Calculated properties

Within r2SCAN+rVV10, rock-salt cesium chloride is found to have a calculated band gap of 5.43 eV. Experimentally, CsCl (CsCl type, Pm-3m) has a band gap of 8.3 eV (mostly low-temperature values).
CsLiLaCl5 (space group C2/c) was studied in r2SCAN+rVV10, where its calculated band gap equals 5.11 eV.
Within r2SCAN, Cr$_{5}$S$_{8}$ (space group C2/m) is found to have a calculated band gap of 0.00 eV.
Within HSE06, C$_{5}$H$_{13}$ClN$_{2}$O (space group P2$_{1}$) is found to have a calculated band gap of 6.75 eV.
Within HSE06, Na2EuSiO4 (space group I-42m) is found to have a calculated band gap of 2.85 eV.
BaAgSb (space group P-6m2) was studied in r2SCAN+rVV10, where its calculated band gap equals 0.09 eV.
K$_{3}$TaSe$_{2}$S$_{2}$ (space group Fmm2) was studied in HSE06, where its calculated band gap equals 3.14 eV.
MgMn$_{3}$F$_{8}$ (space group Pm$\bar{3}$m) was studied in HSE06, where its calculated band gap equals 5.48 eV.